Relaxed structures from a DFT study of an As vacancy near the interface of Al2O3 on As-terminated In0.5Ga0.5As(001)

They can include metastable forms and reference structures, such as a clean host or a free molecule. Learned potentials proposed many of the starting structures, and made any amorphous part.

A periodic cell (Al58As55Ga24H4In24O81, charge -4, net moment 1 μB), relaxed in r2SCAN:
246
Lattice="11.849 0 0 0 11.7451 0 -0.5169 -0.4714 31.2563" pbc="T T T"
As 4.013 4.657 0.049
As 1.031 0.635 0.259
As 8.213 7.611 0.284
As 8.52 1.719 0.405
As 10.667 4.637 0.397
H 5.242 5.494 0.351
As 0.658 6.346 0.493
As 3.59 9.3 0.595
As 9.762 9.511 0.668
In 6.106 2.59 1.317
In 11.819 2.587 1.633
In 5.892 8.605 1.569
Ga 2.796 11.399 1.642
Ga 8.803 11.518 1.848
Ga 2.666 5.592 1.863
Ga 9.071 5.747 1.894
In 11.812 8.445 1.944
As 4.333 1.228 2.935
As 7.443 4.186 3.04
As 4.278 7.035 3.147
As 7.385 10.018 3.245
As 10.262 1.185 3.289
As 1.516 3.979 3.289
As 1.531 9.999 3.32
As 10.226 7.109 3.537
Ga 3.019 2.602 4.642
Ga 8.789 2.683 4.612
In 5.761 11.527 4.649
In 5.828 5.536 4.656
Ga 2.936 8.482 4.689
In -0.008 5.49 4.823
Ga 8.745 8.578 4.816
In -0.068 11.446 4.814
As 7.41 1.225 6.105
As 1.622 1.172 6.164
As 4.279 4.081 6.187
As 10.142 4.069 6.186
As 1.576 7.045 6.206
As 7.374 7.048 6.185
As 4.274 9.952 6.158
As 10.143 10.006 6.252
In -0.029 2.634 7.649
Ga 8.788 5.592 7.636
Ga 2.925 11.403 7.641
Ga 8.759 11.512 7.634
In 5.86 2.635 7.706
Ga 2.909 5.572 7.691
In -0.076 8.495 7.688
In 5.807 8.48 7.752
As 4.253 1.104 9.11
As 10.164 1.187 9.076
As 1.542 4.111 9.15
As 7.457 4.156 9.119
As 10.14 7.048 9.14
As 1.538 9.97 9.134
As 7.414 10.048 9.121
As 4.283 6.931 9.247
Ga 2.952 2.606 10.613
Ga 8.773 2.631 10.575
In -0.103 5.57 10.628
Ga 2.888 8.473 10.632
Ga 8.771 8.587 10.6
In -0.13 11.44 10.56
In 5.93 11.563 10.705
In 5.827 5.358 10.84
As 1.361 1.271 11.977
As 7.35 7.149 12.019
As 4.225 10.03 12.04
As 10.093 4.142 12.083
As 1.495 7.016 12.121
As 10.128 10.058 12.065
As 7.283 1.531 12.165
In 4.354 3.706 12.584
Ga 2.828 -0.126 13.365
Ga 8.748 -0.011 13.375
Ga 8.633 5.638 13.483
In -0.113 8.568 13.534
In -0.125 2.745 13.614
In 5.759 8.554 13.609
Ga 2.768 5.495 13.726
As 4.194 1.544 14.55
As 7.446 10.252 14.825
As 7.147 4.231 14.869
As 9.969 7.125 14.903
As 1.468 10.224 14.851
As 10.125 1.292 15.113
As 4.003 7.123 15.086
As 1.303 4.206 15.312
In 5.653 -0.043 16.118
Ga 8.623 2.937 16.286
Ga 8.797 8.81 16.323
Ga 2.801 2.454 16.388
Ga 2.877 8.904 16.377
In 5.695 5.711 16.534
In -0.088 -0.238 16.596
In 11.459 5.794 16.571
As 6.596 8.062 17.527
As 0.752 7.988 17.565
H 8.401 0.328 17.685
As 7.324 1.393 17.694
As 2.12 0.558 17.813
As 4.533 3.493 17.843
As 4.748 9.821 17.837
As 10.644 9.489 17.957
As 9.898 4.558 18.307
H 1.037 7.698 19.03
Al 2.931 4.049 19.408
O 1.34 4.755 19.75
O 9.56 -0.18 19.756
O 6.852 5.969 19.849
Al -0.235 3.825 19.854
Al 6.887 7.912 19.908
O -0.042 2.03 19.951
Al 8.611 5.777 19.995
Al 1.544 1.125 20.076
Al 7.444 1.807 20.099
O 6.9 9.667 20.237
O 4.446 0.488 20.347
O 8.73 7.556 20.434
Al 10.366 1.119 20.485
O 9.09 2.389 20.536
O 3.762 5.256 20.544
Al 8.268 10.745 20.518
Al 5.53 10.898 20.496
Al 4.492 2.151 20.573
O 2.656 2.606 20.681
O 6.144 2.902 20.671
O 7.054 0.25 20.874
Al 5.431 5.815 20.867
Al 2.075 5.93 21.023
O 5.397 7.58 21.075
O 1.083 -0.03 21.299
O 2.575 7.611 21.394
O 11.115 3.896 21.612
O 8.714 5.029 21.641
O 0.328 6.467 21.592
Al 9.791 8.338 21.669
O -0.358 8.976 21.841
O 9.08 9.97 21.898
Al 9.283 3.379 22.024
Al 4.099 8.399 21.98
O 4.665 10.119 21.961
O 10.457 0.819 22.277
O 4.405 2.775 22.416
Al 6.153 3.395 22.428
O 6.198 5.205 22.405
Al 1.025 7.932 22.374
Al 0.592 10.483 22.371
O 1.948 4.848 22.484
Al 2.683 3.253 22.595
Al 0.146 5.057 22.612
O 7.764 2.628 22.688
Al 7.88 5.977 22.933
O 9.259 7.247 23.004
O 1.871 9.477 23.03
Al 9.686 10.977 23.215
Al 11.389 1.947 23.295
O 1.218 2.517 23.254
Al 4.75 11.068 23.516
O 10.056 3.062 23.687
O 4.061 7.785 23.69
O 5.84 0.822 23.757
O 11.354 10.802 23.823
O 8.427 0.139 24.041
O 3.485 0.605 24.076
Al 7.394 1.587 24.068
O 1.198 7.359 24.063
O 7.05 7.166 24.19
O 6.074 3.207 24.298
O 11.382 5.248 24.291
O 6.088 10.093 24.328
Al 4.591 2.03 24.422
O 8.261 4.936 24.415
Al 2.541 8.635 24.536
O 9.004 9.537 24.532
O 3.203 3.371 24.577
Al 8.757 7.816 24.62
Al 5.358 7.236 24.745
O 3.72 10.049 24.803
Al 9.914 4.355 24.899
Al 7.656 10.538 24.946
O -0.029 1.48 24.96
Al 1.513 2.487 25.135
Al 6.645 4.637 25.138
O 5.104 5.535 25.271
Al 0.793 6.118 25.28
Al -0.162 -0.187 25.382
Al 2.977 -0.213 25.626
Al 3.563 4.683 25.775
O 7.785 1.697 25.899
O 2.462 5.991 25.887
Al 5.263 9.918 25.942
O 1.319 10.827 25.92
O 9.493 7.067 25.971
O 2.414 1.392 26.23
O 0.941 3.798 26.154
O 4.897 2.074 26.276
O 5.283 8.158 26.261
O 2.199 8.527 26.295
O 9.806 3.507 26.444
O 10.294 0.14 26.467
Al 9.441 1.729 26.622
O 7.045 10.303 26.575
O 6.795 4.113 26.785
O 0.26 6.795 26.825
O 4.372 11.196 26.827
Al 6.481 2.36 26.931
Al 10.569 7.613 27.216
O 11.11 9.32 27.242
Al 1.107 9.643 27.329
O 3.384 3.938 27.426
Al 2.096 7.061 27.435
Al 3.417 2.119 27.506
Al 1.084 3.755 27.904
Al 5.18 7.69 27.996
Al 10.579 10.89 27.966
O 3.789 6.627 28.183
Al 7.632 10.091 28.245
Al 9.654 3.764 28.327
Al 6.721 4.925 28.35
O 9.293 2.004 28.374
O 6.562 6.66 28.381
O 8.346 8.542 28.408
O 0.418 11.205 28.352
O 6.801 2.142 28.646
O 1.763 2.193 28.565
O 11.328 4.174 28.625
O 1.614 5.426 28.617
O 1.734 8.52 28.637
Al 4.697 11.299 28.599
O 4.683 9.236 28.71
O 8.996 11.177 28.663
O 4.362 1.41 28.845
O 8.435 4.989 28.753
O 10.335 6.826 28.812
Al 3.55 5.019 28.956
O 6.487 11.263 28.98
O 5.32 4.24 29.132
Al 8.421 6.925 29.101
O 2.934 11.079 29.138
Al 1.517 0.514 29.345
Al 7.954 0.853 29.289
Al -0.113 5.782 29.349
Al 3.051 9.318 29.559
Al 5.401 2.527 29.798
H 9.624 9.333 30.496

A periodic cell (Al58As55Ga24H4In24O81, charge -3), relaxed in r2SCAN:
246
Lattice="11.849 0 0 0 11.7451 0 -0.5169 -0.4714 31.2563" pbc="T T T"
As 0.935 0.768 0.212
As 7.933 2.098 0.212
As 4.13 4.723 0.175
As 8.111 7.754 0.237
As 10.65 4.847 0.385
H 5.241 5.744 0.364
As 0.672 6.523 0.487
As 3.47 9.379 0.627
As 9.6 9.715 0.622
In 11.801 2.776 1.58
In 5.782 8.731 1.581
Ga 2.646 11.492 1.611
Ga 8.526 0.023 1.739
In 5.716 2.96 1.687
Ga 9 5.954 1.845
Ga 2.628 5.73 1.894
In 11.684 8.63 1.893
As 4.103 1.327 3.009
As 10.08 1.399 3.108
As 7.38 4.442 3.102
As 4.184 7.193 3.185
As 7.258 10.2 3.203
As 1.428 4.14 3.294
As 1.39 10.155 3.304
As 10.131 7.294 3.506
Ga 8.681 2.849 4.585
In 5.662 -0.047 4.655
Ga 2.851 2.751 4.7
In 5.719 5.734 4.726
Ga 2.805 8.655 4.688
In 11.588 11.64 4.697
In 11.728 5.665 4.798
Ga 8.654 8.767 4.783
As 1.417 1.329 6.133
As 7.32 1.393 6.097
As 10.015 4.243 6.141
As 4.128 10.175 6.122
As 4.18 4.212 6.19
As 1.455 7.209 6.181
As 7.29 7.255 6.175
As 10.034 10.197 6.218
Ga 8.665 -0.067 7.643
In 11.647 2.802 7.624
Ga 2.799 5.722 7.646
Ga 8.682 5.76 7.631
Ga 2.768 11.608 7.629
In 5.776 2.792 7.725
In 5.721 8.747 7.666
In 11.664 8.676 7.668
As 4.128 1.299 9.121
As 10.047 1.352 9.106
As 1.362 4.294 9.06
As 7.345 4.339 9.143
As 4.127 7.247 9.054
As 10.036 7.212 9.111
As 1.399 10.184 9.097
As 7.33 10.215 9.125
Ga 2.729 2.829 10.547
In 11.641 -0.12 10.607
Ga 8.725 2.847 10.601
In -0.157 5.806 10.632
In 5.682 5.818 10.624
Ga 2.691 8.622 10.566
Ga 8.701 8.727 10.61
In 5.746 -0.112 10.686
Ga 4.291 4.092 11.9
As 1.382 1.373 12.023
As 7.32 7.262 12.045
As 4.183 10.017 12.016
As 7.344 1.445 12.113
As 10.144 4.215 12.092
As 1.618 7.028 12.07
As 10.12 10.129 12.087
Ga 2.81 -0.173 13.337
Ga 8.681 5.71 13.419
In -0.039 8.536 13.43
Ga 8.773 -0.047 13.517
In -0.047 2.845 13.72
In 5.716 2.912 13.701
In 5.645 8.514 13.715
As 3.809 6.9 14.848
As 1.466 10.186 14.842
As 4.13 1.196 14.897
As 10.06 7.097 14.87
As 7.426 10.191 14.885
As 10.176 1.318 15.15
As 7.362 4.422 15.126
As 1.585 4.222 15.248
Ga 2.924 8.733 16.254
Ga 8.836 8.723 16.304
In 5.658 11.456 16.374
Ga 2.671 2.388 16.537
Ga 8.75 2.912 16.461
In -0.234 5.671 16.464
In 5.458 5.731 16.536
In -0.074 11.435 16.625
As 0.777 7.911 17.512
As 6.609 7.939 17.535
H 8.459 0.297 17.733
As 7.352 1.333 17.731
As 2.13 0.405 17.895
As 4.549 3.394 17.864
As 10.658 9.388 17.945
As 4.715 9.568 17.946
As 9.979 4.524 18.269
H 1.095 7.616 18.97
Al 2.967 3.982 19.429
O 9.615 -0.263 19.767
O 1.377 4.691 19.764
Al -0.193 3.755 19.855
O 6.884 5.886 19.86
Al 6.925 7.834 19.912
O -0.008 1.965 19.975
Al 8.642 5.698 19.971
Al 1.567 1.05 20.116
Al 7.483 1.732 20.133
O 6.95 9.592 20.233
O 4.513 0.417 20.339
O 8.774 7.472 20.427
Al 10.404 1.045 20.495
O 9.137 2.319 20.536
Al 8.317 10.666 20.522
Al 5.578 10.816 20.511
Al 4.531 2.081 20.559
O 3.799 5.191 20.562
O 2.693 2.535 20.704
O 6.178 2.833 20.685
O 7.109 0.169 20.903
Al 5.467 5.744 20.88
Al 2.112 5.867 21.035
O 5.449 7.506 21.103
O 1.122 -0.071 21.368
O 2.615 7.543 21.413
O 11.152 3.846 21.608
O 8.756 4.956 21.616
O 0.368 6.403 21.615
Al 9.842 8.255 21.659
O -0.312 8.907 21.859
O 9.124 9.879 21.899
Al 9.335 3.317 22.017
Al 4.14 8.332 21.986
O 4.706 10.051 21.972
O 10.488 0.742 22.29
O 4.443 2.698 22.438
Al 6.191 3.324 22.434
O 6.245 5.135 22.421
Al 1.069 7.863 22.397
Al 0.638 10.409 22.396
O 1.99 4.778 22.493
Al 2.713 3.179 22.597
Al 0.193 4.985 22.624
O 7.808 2.562 22.673
Al 7.933 5.907 22.904
O 9.293 7.171 22.998
O 1.917 9.408 23.052
Al 9.739 10.892 23.201
Al 11.43 1.865 23.307
O 1.251 2.451 23.276
Al 4.789 11 23.522
O 10.106 2.996 23.685
O 4.098 7.736 23.705
O 5.887 0.754 23.75
O 11.394 10.728 23.84
O 8.463 0.026 24.015
Al 7.467 1.486 24.016
O 3.525 0.536 24.082
O 1.237 7.298 24.095
O 7.09 7.063 24.23
O 6.114 3.158 24.307
O 11.442 5.176 24.31
O 6.122 10.007 24.332
Al 4.626 1.97 24.386
O 8.32 4.869 24.38
O 3.231 3.305 24.587
Al 8.809 7.716 24.626
Al 2.585 8.575 24.553
O 9.049 9.434 24.552
Al 5.392 7.198 24.762
O 3.762 9.991 24.826
Al 9.958 4.299 24.888
Al 7.701 10.439 24.932
O -0.001 1.416 24.986
Al 6.675 4.646 25.071
Al 1.556 2.421 25.157
O 5.112 5.495 25.249
Al 0.83 6.063 25.312
Al -0.121 -0.259 25.392
Al 3.02 -0.272 25.639
O 7.899 1.677 25.805
Al 3.605 4.617 25.772
O 2.494 5.915 25.931
O 1.361 10.757 25.932
O 9.571 6.963 25.965
Al 5.304 9.866 25.953
O 4.933 1.983 26.237
O 0.995 3.717 26.199
O 2.456 1.322 26.258
O 5.319 8.108 26.294
O 2.248 8.453 26.315
O 9.865 3.468 26.445
O 10.334 0.067 26.479
Al 9.523 1.683 26.596
O 7.089 10.27 26.571
Al 6.546 2.35 26.736
O 6.819 4.113 26.726
O 0.309 6.714 26.887
O 4.408 11.127 26.856
Al 10.603 7.551 27.228
O 11.152 9.255 27.255
Al 1.148 9.569 27.332
O 3.508 3.868 27.429
Al 3.504 2.047 27.506
Al 2.153 6.991 27.462
Al 1.114 3.676 27.942
Al 5.208 7.635 28.027
Al 10.625 10.83 27.977
O 3.841 6.541 28.237
Al 7.681 10.033 28.231
Al 9.697 3.721 28.298
Al 6.761 4.864 28.318
O 9.378 1.947 28.368
O 6.892 2.034 28.401
O 6.593 6.599 28.396
O 8.401 8.482 28.354
O 0.464 11.137 28.367
O 1.847 2.145 28.588
Al 4.746 11.233 28.62
O 11.363 4.117 28.656
O 8.467 4.929 28.739
O 1.687 5.309 28.677
O 1.776 8.456 28.652
O 9.041 11.13 28.69
O 10.35 6.771 28.823
O 4.702 9.172 28.763
O 4.45 1.353 28.879
Al 3.624 4.901 28.956
O 6.539 11.184 28.99
Al 8.444 6.878 29.084
Al 7.992 0.823 29.193
O 5.429 4.115 29.185
O 2.972 11.05 29.161
Al 1.551 0.477 29.335
Al -0.082 5.738 29.348
Al 3.062 9.289 29.578
Al 5.668 2.373 29.686
H 9.528 9.438 30.452

A periodic cell (Al58As55Ga24H4In24O81, charge -2, net moment 1 μB), relaxed in r2SCAN:
246
Lattice="11.849 0 0 0 11.7451 0 -0.5169 -0.4714 31.2563" pbc="T T T"
As 0.939 0.754 0.219
As 7.934 2.082 0.222
As 4.127 4.704 0.183
As 8.115 7.745 0.248
As 10.646 4.832 0.392
H 5.238 5.723 0.381
As 0.667 6.505 0.49
As 3.471 9.362 0.629
As 9.602 9.705 0.634
In 11.799 2.761 1.58
In 5.784 8.718 1.578
Ga 2.647 11.473 1.614
Ga 8.521 0.01 1.746
In 5.714 2.941 1.69
Ga 2.623 5.712 1.898
Ga 9.003 5.94 1.855
In 11.687 8.611 1.895
As 4.105 1.302 3.021
As 10.076 1.387 3.114
As 7.378 4.426 3.107
As 4.181 7.18 3.187
As 7.255 10.182 3.211
As 1.421 4.123 3.303
As 1.392 10.134 3.31
As 10.134 7.281 3.517
Ga 8.674 2.837 4.586
Ga 2.848 2.729 4.695
In 5.715 5.72 4.72
Ga 2.805 8.633 4.693
In 11.585 11.622 4.689
In 5.657 11.667 4.668
In 11.727 5.651 4.806
Ga 8.653 8.754 4.784
As 1.417 1.304 6.132
As 7.312 1.379 6.102
As 4.176 4.196 6.185
As 10.007 4.232 6.152
As 1.462 7.186 6.197
As 7.286 7.239 6.177
As 4.13 10.139 6.15
As 10.034 10.184 6.219
Ga 8.658 -0.082 7.632
In 11.644 2.777 7.61
Ga 8.68 5.761 7.629
Ga 2.76 11.585 7.63
In 5.759 2.775 7.716
Ga 2.801 5.685 7.651
In 5.716 8.698 7.693
In 11.663 8.661 7.659
As 4.113 1.292 9.125
As 10.048 1.332 9.095
As 1.347 4.274 9.063
As 7.343 4.311 9.138
As 4.132 7.174 9.11
As 10.038 7.206 9.115
As 1.407 10.15 9.103
As 7.324 10.201 9.121
Ga 2.661 2.77 10.542
In 11.632 -0.149 10.585
Ga 8.752 2.847 10.58
In -0.156 5.804 10.63
Ga 2.696 8.601 10.585
Ga 8.707 8.734 10.598
In 5.732 -0.129 10.667
In 5.788 5.818 10.672
Ga 4.191 4.105 11.881
As 1.333 1.35 12.03
As 4.181 10.016 12.017
As 7.364 1.43 12.061
As 10.141 4.222 12.087
As 1.614 7.014 12.086
As 7.347 7.301 12.09
As 10.118 10.125 12.089
Ga 2.802 -0.169 13.314
Ga 8.712 5.731 13.428
In -0.033 8.545 13.446
Ga 8.783 -0.033 13.524
In -0.065 2.862 13.723
In 5.843 2.902 13.682
In 5.637 8.541 13.739
As 4.103 1.279 14.828
As 3.8 6.921 14.834
As 1.471 10.209 14.84
As 10.06 7.129 14.887
As 7.42 10.225 14.883
As 7.37 4.479 15.132
As 10.167 1.341 15.155
As 1.573 4.276 15.203
Ga 2.926 8.756 16.248
In 5.651 -0.215 16.34
Ga 8.827 8.759 16.314
Ga 2.67 2.476 16.508
Ga 8.748 2.938 16.479
In -0.229 5.705 16.471
In 5.424 5.764 16.546
In -0.067 11.465 16.624
As 0.783 7.941 17.514
As 6.598 7.972 17.523
H 8.437 0.32 17.718
As 7.339 1.365 17.735
As 4.554 3.445 17.825
As 2.146 0.475 17.852
As 10.664 9.423 17.945
As 4.713 9.62 17.902
As 9.986 4.537 18.258
H 1.099 7.655 18.973
Al 2.98 3.982 19.428
O 9.603 -0.246 19.752
O 1.385 4.689 19.757
O 6.881 5.899 19.842
Al -0.185 3.756 19.852
Al 6.92 7.846 19.905
O -0.005 1.966 19.963
Al 8.637 5.709 19.968
Al 1.575 1.058 20.099
Al 7.478 1.745 20.145
O 6.944 9.606 20.222
O 4.506 0.412 20.332
O 8.773 7.483 20.414
Al 10.404 1.051 20.49
O 9.137 2.33 20.527
Al 8.316 10.675 20.518
Al 5.584 10.827 20.53
Al 4.522 2.062 20.622
O 3.804 5.189 20.56
O 2.705 2.536 20.697
O 6.158 2.836 20.688
O 7.107 0.178 20.907
Al 5.469 5.752 20.873
Al 2.116 5.865 21.034
O 5.447 7.516 21.091
O 1.13 -0.084 21.332
O 2.619 7.542 21.41
O 11.151 3.856 21.597
O 8.751 4.963 21.608
O 0.371 6.405 21.608
Al 9.842 8.259 21.653
O -0.31 8.91 21.851
O 9.127 9.885 21.887
Al 9.336 3.326 22.012
Al 4.14 8.335 21.989
O 4.712 10.054 21.977
O 10.493 0.745 22.281
Al 6.191 3.335 22.439
O 6.245 5.143 22.412
Al 1.071 7.865 22.393
Al 0.644 10.414 22.382
O 4.438 2.693 22.45
O 1.987 4.778 22.493
Al 2.711 3.186 22.625
Al 0.189 4.991 22.621
O 7.807 2.566 22.662
Al 7.931 5.911 22.906
O 9.291 7.176 22.99
O 1.922 9.41 23.044
Al 9.741 10.885 23.202
Al 11.425 1.862 23.312
O 1.248 2.443 23.279
Al 4.792 10.999 23.531
O 5.89 0.756 23.747
O 10.106 3.002 23.677
O 4.101 7.736 23.705
O 11.402 10.736 23.83
O 8.468 0.031 24.01
Al 7.47 1.49 24.012
O 3.528 0.534 24.086
O 1.237 7.303 24.091
O 7.092 7.068 24.227
O 6.116 3.162 24.305
O 11.443 5.179 24.309
O 6.127 10.011 24.337
Al 4.63 1.966 24.395
O 8.32 4.87 24.379
O 9.055 9.442 24.539
O 3.229 3.305 24.587
Al 8.812 7.722 24.622
Al 2.585 8.577 24.552
Al 5.394 7.198 24.764
O 3.765 9.988 24.828
Al 9.959 4.301 24.888
Al 7.706 10.447 24.934
O -0.011 1.417 24.992
Al 6.679 4.645 25.08
Al 1.549 2.416 25.165
O 5.115 5.494 25.251
Al 0.829 6.07 25.311
Al -0.122 -0.263 25.391
Al 3.022 -0.276 25.643
O 7.9 1.676 25.804
Al 3.605 4.617 25.776
O 2.492 5.913 25.93
O 1.361 10.755 25.931
O 9.572 6.97 25.96
Al 5.309 9.864 25.958
O 4.937 1.982 26.24
O 0.993 3.711 26.206
O 2.457 1.319 26.26
O 5.323 8.106 26.297
O 2.248 8.451 26.314
O 9.865 3.466 26.442
O 10.331 0.059 26.478
Al 9.527 1.679 26.593
O 7.098 10.267 26.573
Al 6.55 2.345 26.743
O 6.82 4.108 26.733
O 0.309 6.711 26.891
O 4.41 11.124 26.859
Al 10.603 7.55 27.23
O 11.153 9.253 27.257
Al 1.149 9.566 27.332
O 3.511 3.865 27.43
Al 3.505 2.044 27.509
Al 2.155 6.99 27.461
Al 1.112 3.67 27.948
Al 5.211 7.631 28.03
Al 10.628 10.828 27.979
O 3.842 6.537 28.239
Al 7.685 10.03 28.235
Al 9.697 3.718 28.296
Al 6.761 4.859 28.326
O 9.379 1.943 28.366
O 6.895 2.034 28.409
O 6.595 6.594 28.403
O 8.402 8.478 28.362
O 0.467 11.134 28.369
O 1.849 2.14 28.594
Al 4.749 11.228 28.624
O 11.362 4.113 28.662
O 8.468 4.924 28.745
O 1.689 5.303 28.682
O 1.778 8.452 28.652
O 9.045 11.125 28.697
O 10.351 6.767 28.824
O 4.705 9.168 28.768
O 4.452 1.349 28.881
Al 3.624 4.898 28.958
O 6.543 11.182 28.991
Al 8.444 6.872 29.086
Al 7.996 0.818 29.194
O 5.427 4.111 29.195
O 2.976 11.046 29.169
Al 1.554 0.471 29.339
Al -0.078 5.736 29.343
Al 3.064 9.283 29.579
Al 5.667 2.367 29.689
H 9.519 9.436 30.463

A periodic cell (Al58As55Ga24H4In24O81, charge +2, net moment 1 μB), relaxed in r2SCAN:
246
Lattice="11.849 0 0 0 11.7451 0 -0.5169 -0.4714 31.2563" pbc="T T T"
As 0.929 0.697 0.23
As 4.131 4.669 0.216
As 7.957 2.045 0.262
As 8.119 7.707 0.266
As 10.631 4.79 0.409
H 5.237 5.689 0.439
As 0.653 6.454 0.501
As 3.466 9.31 0.636
As 9.598 9.668 0.649
In 5.797 8.688 1.535
In 11.794 2.714 1.555
Ga 2.647 11.422 1.6
In 5.716 2.889 1.675
Ga 8.514 11.713 1.741
Ga 2.609 5.668 1.898
Ga 9.003 5.9 1.867
In 11.687 8.565 1.879
As 4.109 1.244 3.021
As 10.077 1.345 3.108
As 7.377 4.372 3.108
As 4.176 7.15 3.165
As 7.25 10.127 3.212
As 1.405 4.067 3.3
As 1.393 10.082 3.304
As 10.132 7.248 3.526
Ga 2.843 2.667 4.649
Ga 8.675 2.785 4.552
In 5.648 11.592 4.647
In 11.572 11.565 4.641
In 5.71 5.684 4.665
Ga 2.803 8.578 4.654
In 11.721 5.605 4.77
Ga 8.642 8.714 4.763
As 1.421 1.228 6.103
As 7.319 1.309 6.069
As 4.16 4.163 6.136
As 9.999 4.196 6.142
As 1.462 7.138 6.179
As 7.273 7.181 6.162
As 4.141 10.037 6.157
As 10.035 10.137 6.201
In 11.645 2.713 7.522
In 5.768 2.752 7.589
Ga 2.829 5.658 7.576
Ga 8.666 5.729 7.584
In 11.661 8.612 7.596
Ga 2.739 11.475 7.555
Ga 8.661 11.611 7.579
In 5.707 8.581 7.706
As 4.163 1.205 9.006
As 10.075 1.276 9.041
As 1.358 4.264 9.017
As 7.338 4.225 9.079
As 10.033 7.173 9.078
As 1.42 10.055 9.097
As 7.316 10.144 9.074
As 4.149 7.007 9.194
Ga 2.454 2.454 10.145
Ga 8.747 2.771 10.467
In 11.566 5.65 10.549
Ga 2.801 8.58 10.542
Ga 8.677 8.684 10.527
In 11.647 11.545 10.516
In 5.752 11.572 10.596
In 5.78 5.561 10.712
As 1.351 1.378 11.99
As 7.368 1.402 11.961
As 10.014 4.197 12.042
As 1.324 7.152 11.969
As 7.305 7.224 12.037
As 4.168 10.046 11.983
As 10.041 10.162 12.028
Ga 2.815 -0.131 13.277
Ga 8.68 5.753 13.434
Ga 8.756 0.011 13.479
In 5.907 2.973 13.468
In -0.208 8.696 13.501
In -0.221 2.831 13.582
In 5.768 8.696 13.582
Ga 2.318 6.009 13.839
As 4.136 1.411 14.654
As 1.421 10.297 14.775
As 9.971 7.198 14.889
As 7.404 10.328 14.882
As 4.036 7.19 14.961
As 10.11 1.369 15.138
As 7.34 4.496 15.081
As 1.288 4.262 15.196
In 5.619 -0.066 16.308
Ga 8.766 8.84 16.324
Ga 2.844 8.963 16.274
Ga 2.814 2.573 16.397
Ga 8.692 2.953 16.497
In -0.095 -0.198 16.59
In 5.516 5.773 16.618
In 11.46 5.856 16.564
As 0.766 8.037 17.5
As 6.568 8.047 17.5
H 8.392 0.346 17.735
As 2.133 0.606 17.711
As 4.577 3.576 17.715
As 7.305 1.406 17.796
As 4.669 9.712 17.803
As 10.642 9.521 17.922
As 9.974 4.518 18.269
H 1.103 7.782 18.954
Al 3.026 3.981 19.425
O 9.622 -0.204 19.724
O 1.419 4.694 19.74
O 6.873 5.94 19.804
O 0.014 1.988 19.924
Al -0.143 3.773 19.873
Al 6.917 7.888 19.909
Al 1.591 1.079 20.027
Al 8.623 5.745 19.984
O 6.949 9.664 20.173
O 4.556 0.363 20.313
Al 7.466 1.788 20.253
O 8.776 7.521 20.389
Al 10.421 1.086 20.493
O 9.147 2.372 20.517
O 2.776 2.485 20.497
O 3.83 5.19 20.544
Al 8.359 10.703 20.511
O 6.063 2.815 20.717
Al 5.672 10.866 20.689
Al 4.475 1.963 20.802
Al 5.475 5.788 20.872
O 7.166 0.199 20.991
Al 2.141 5.865 21.037
O 5.454 7.559 21.074
O 1.161 -0.103 21.227
O 2.645 7.542 21.401
O 11.161 3.889 21.593
O 8.741 4.99 21.604
O 0.394 6.416 21.592
Al 9.862 8.267 21.656
O -0.287 8.921 21.824
O 9.149 9.896 21.867
Al 9.343 3.356 22.02
Al 4.144 8.35 22.021
O 4.757 10.063 22.038
O 10.526 0.783 22.269
Al 0.678 10.435 22.343
O 6.236 5.165 22.395
Al 1.093 7.882 22.382
O 4.366 2.695 22.503
Al 6.157 3.366 22.466
O 1.995 4.802 22.509
O 7.785 2.582 22.621
Al 0.187 5.026 22.636
Al 2.726 3.285 22.9
Al 7.923 5.93 22.931
O 9.303 7.185 22.982
O 1.959 9.426 23.017
Al 9.751 10.865 23.217
Al 11.416 1.879 23.353
O 1.251 2.457 23.355
Al 4.804 10.999 23.602
O 5.896 0.78 23.722
O 10.098 3.034 23.68
O 4.114 7.735 23.719
O 11.434 10.755 23.797
O 8.489 0.049 24
Al 7.484 1.502 24
O 3.547 0.534 24.143
O 1.238 7.332 24.086
O 7.104 7.104 24.213
O 6.107 3.177 24.306
O -0.393 5.193 24.327
O 8.308 4.877 24.391
O 6.155 10.051 24.387
Al 4.653 1.949 24.465
O 9.081 9.467 24.52
Al 8.828 7.745 24.619
Al 2.593 8.592 24.564
O 3.246 3.324 24.674
Al 5.411 7.207 24.786
Al 9.96 4.328 24.915
O 3.783 9.981 24.858
O -0.052 1.406 25.032
Al 7.743 10.478 24.973
Al 6.686 4.63 25.13
Al 1.504 2.38 25.266
O 5.135 5.504 25.285
Al 0.82 6.125 25.326
Al -0.131 -0.294 25.396
Al 3.031 -0.295 25.69
O 7.907 1.674 25.8
Al 3.627 4.645 25.853
O 2.473 5.904 25.946
O 9.59 6.977 25.949
O 1.362 10.74 25.93
Al 5.345 9.862 26.005
O 2.466 1.3 26.311
O 4.961 1.964 26.279
O 0.972 3.673 26.284
O 5.349 8.104 26.322
O 2.249 8.439 26.323
O 10.315 0.023 26.48
O 9.863 3.467 26.452
Al 9.546 1.668 26.59
O 7.14 10.264 26.607
Al 6.576 2.318 26.786
O 6.823 4.083 26.77
O 0.305 6.715 26.923
O 4.428 11.111 26.896
Al 10.588 7.555 27.253
O 11.158 9.25 27.269
Al 1.149 9.553 27.343
O 3.536 3.856 27.474
Al 2.159 6.985 27.483
Al 3.516 2.035 27.559
Al 1.107 3.646 28.016
Al 10.641 10.823 27.996
Al 5.224 7.617 28.052
O 3.85 6.521 28.249
Al 9.702 3.701 28.306
Al 7.714 10.01 28.271
O 9.395 1.921 28.365
Al 6.766 4.839 28.365
O 6.604 6.576 28.431
O 8.427 8.452 28.373
O 0.485 11.13 28.374
O 6.919 2.02 28.453
O 1.871 2.128 28.649
O 11.357 4.1 28.71
O 1.697 5.289 28.719
O 1.785 8.443 28.665
O 9.072 11.103 28.744
Al 4.769 11.211 28.662
O 8.476 4.906 28.77
O 10.351 6.753 28.844
O 4.72 9.152 28.796
O 4.472 1.331 28.916
Al 3.629 4.89 28.994
O 6.567 11.165 29.024
Al 8.451 6.845 29.096
Al 8.021 0.795 29.214
O 5.439 4.095 29.246
O 2.994 11.032 29.208
Al -0.07 5.738 29.339
Al 1.569 0.449 29.36
Al 3.073 9.266 29.588
Al 5.682 2.349 29.717
H 9.502 9.402 30.477
